At the PET-OMat-S (machine-learned potential) level, the Bi_{Sn} defect in Ag1 Au7 In2 Sn2 (No. 12) (1 out of 4) shows an energy of substitution of 0.4 eV.

At the DFT (r2SCAN) level, the Bi_{Te} defect in rock-salt tin telluride (1 out of 16) (remark: doubtful) shows an energy of substitution of 1.1 eV.

At the hybrid DFT (HSE06) level, the As_{Si} defect (next to 3 Ge and 1 Si) in ordered Ge0.75Si0.25 (No. 5) (1 out of 6) shows an energy of substitution of 0.4 eV.

At the SevenNet-l3i5+D3(BJ) (machine-learned potential) level, the N_{O} defect in Ba1 H4 O4 P2 (No. 68) (1 out of 16) shows an energy of substitution of 4.7 eV.